Simulation summary

HfZrO4 (Pc), Ta on Hf's site next to interstitial O, polar orthorhombic phase, Hf and Zr in alternate (001) planes, charge -2, spin 1/2, about C1 symmetry, nucleus: Ta with 8 O at 2.00 to 2.65 Å, part of the defect and with the most spin; HSE06 hybrid DFT (remark: transition-metal guests' couplings missed their lab check; much of the isotropic part may be the PAW potential's error; the PAW potential made test molecules' isotropic parts too large; the orbital term is left out, and may be large; the isotropic part lacks core polarization; in a test radical the isotropic part was over 25% off the all-electron value); A$_{iso}$(¹⁸¹Ta) -393 MHz
monoclinic HfO2 (P21/c), Ta on Hf's site next to interstitial H, charge +1, spin 1/2, about C1 symmetry, nucleus: Ta with 7 O at 2.06 to 2.19 Å and 1 H at 2.35 Å, part of the defect and with the most spin; PBEsol on HSE06 geometries (remark: transition-metal guests' couplings missed their lab check; this charge is never the stable one; much of the isotropic part may be the PAW potential's error; the PAW potential made test molecules' isotropic parts too large; the orbital term is left out, and may be large; the isotropic part lacks core polarization); A$_{iso}$(¹⁸¹Ta) -274 MHz